Calculated properties

cubic Y2O3 [Ia-3], Nb on Y's site, on the 8a site with 6 O neighbours at a mean 2.28 Å, with the pure elements as reservoirs
functional: rev-vdW-DF2 with HSE06 band edges
remark: not checked against measurements
ΔHf (EF = E_VBM + Eg/2): 2.09 eV
most stable charge state with the Fermi level at midgap: 2 e

c-BN, Ru_{B} center, with the pure elements as reservoirs
functional: r²SCAN with HSE06 band edges
remark: not converged with the cell's size; not checked against measurements
ΔHf (EF = E_VBM + Eg/2): 10.51 eV
most stable charge state with the Fermi level at midgap: 1 e

2H-MoTe2 [P63/mmc], P on Mo's site, with the pure elements as reservoirs
functional: HSE
remark: a hybrid suits this metal reservoir poorly; not checked against measurements
ΔHf (EF = E_VBM + Eg/2): 3.17 eV
most stable charge state with the Fermi level at midgap: 0.00 e
formation energy at the VBM for charge state +1: 2.99 eV
formation energy at the VBM for charge state 0: 3.17 eV
formation energy at the VBM for charge state -1: 3.81 eV
formation energy at the VBM for charge state -2: 5.00 eV

rutile MgF₂, W_{Mg} center, with the pure elements as reservoirs
functional: r²SCAN with HSE06 band edges
remark: not checked against measurements
ΔHf (EF = E_VBM + Eg/2): 6.30 eV
most stable charge state with the Fermi level at midgap: 1 e

α-quartz GeO₂, Ga_{Ge} center, with the pure elements as reservoirs
functional: rev-vdW-DF2 with HSE06 band edges
remark: not checked against measurements
ΔHf (EF = E_VBM + Eg/2): 1.03 eV
most stable charge state with the Fermi level at midgap: -1 e

rutile SnO₂, Ca_{Sn} center, with the pure elements as reservoirs
functional: r²SCAN with HSE06 band edges + a polaron self-interaction correction
remark: not checked against measurements
ΔHf (EF = E_VBM + Eg/2): 1.92 eV
most stable charge state with the Fermi level at midgap: -1 e

rhombohedral MoS₂, Sn_{Mo} center, with the pure elements as reservoirs
functional: r²SCAN+rVV10 with HSE06 band edges
remark: not checked against measurements
ΔHf (EF = E_VBM + Eg/2): 5.03 eV
most stable charge state with the Fermi level at midgap: -1 e

tetragonal BaTiO₃, Fe_{Ba} center, with the pure elements as reservoirs
functional: rev-vdW-DF2 with HSE06 band edges
remark: the perfect host is probably unstable at 0 K; not checked against measurements
ΔHf (EF = E_VBM + Eg/2): 5.16 eV
most stable charge state with the Fermi level at midgap: 1 e

zinc-blende AlAs [F-43m], Si on As's site, with the pure elements as reservoirs
functional: HSE
remark: not checked against measurements
ΔHf (EF = E_VBM + Eg/2): 2.01 eV
most stable charge state with the Fermi level at midgap: -1 e
formation energy at the VBM for charge state 0: 2.37 eV
formation energy at the VBM for charge state -1: 3.06 eV

3C-SiC [F4̄3m], S_{C} center, with the pure elements as reservoirs
functional: r²SCAN with HSE06 band edges
remark: not converged with the cell's size; not checked against measurements
ΔHf (EF = E_VBM + Eg/2): 0.85 eV
most stable charge state with the Fermi level at midgap: 2 e

ScAl₇N₈ [Cm], Cl_{N} center, an ordered alloy, on the 2a site with 4 Al neighbours at a mean 1.94 Å, with the pure elements as reservoirs
functional: rev-vdW-DF2 with HSE06 band edges
remark: not converged with the cell's size; not checked against measurements
ΔHf (EF = E_VBM + Eg/2): 2.25 eV
most stable charge state with the Fermi level at midgap: 2 e

HfZrO4 [P-1], Mg on Hf's site, an ordered alloy, with the pure elements as reservoirs
functional: HSE
remark: a hybrid suits this metal reservoir poorly; not checked against measurements
ΔHf (EF = E_VBM + Eg/2): 4.79 eV
most stable charge state with the Fermi level at midgap: -2 e
formation energy at the VBM for charge state 0: 7.56 eV
formation energy at the VBM for charge state -2: 10.23 eV

B4 ZnO, Pb_{Zn} center, with the pure elements as reservoirs
functional: rev-vdW-DF2 with HSE06 band edges
remark: not checked against measurements
ΔHf (EF = E_VBM + Eg/2): 1.75 eV
most stable charge state with the Fermi level at midgap: 1 e

zinc-blende GeSi [F-43m], interstitial Cr, with the pure elements as reservoirs
functional: r²SCAN with HSE06 band edges
remark: a lower state may be missing; not checked against measurements
ΔHf (EF = E_VBM + Eg/2): 1.99 eV
most stable charge state with the Fermi level at midgap: 1 e

2H-WSe₂, Ba_{W} center, with the pure elements as reservoirs
functional: r²SCAN+rVV10 with HSE06 band edges
remark: not checked against measurements
ΔHf (EF = E_VBM + Eg/2): 4.46 eV
most stable charge state with the Fermi level at midgap: -1 e

monoclinic ZrO2 [P21/c], C on Zr's site, with the pure elements as reservoirs
functional: rev-vdW-DF2 with HSE06 band edges
remark: not checked against measurements
ΔHf (EF = E_VBM + Eg/2): 8.65 eV
most stable charge state with the Fermi level at midgap: 0.00 e